[r2SCAN+D3(BJ)] Rb2SrCdAs2 (space group P-4m2), Li substituting for Cd, 1 in 4: computed largest energy gap near the Fermi level = 0.997 eV, computed gap between the highest occupied and lowest unoccupied levels = 0.000 eV
[PBEsol+D3(BJ)] monoclinic InGa6P2As5 (space group Cm), neutral arsenic antisite on the gallium site (site 1 of 6), 28 atoms per supercell: computed gap between the highest occupied and lowest unoccupied levels = 0.000 eV
[optPBE-vdW] MgVGaO4 (space group Imma), Ni substituting for V, 1 in 4 (remark: doubtful: it includes the strain energy of another functional's geometry): substitutional energy = 2.95 eV
[MS-B86bl] tetragonal SrGa6 (space group P4/mmm): N(E) within ~0.4 eV of EF = 0.302 states/eV per atom